With HSEsol, we obtain for TlCaSbCl6(11-20) surface (No. 149) (film 10.5 angstroms in thickness) a calculated direct band gap of 3.957 eV.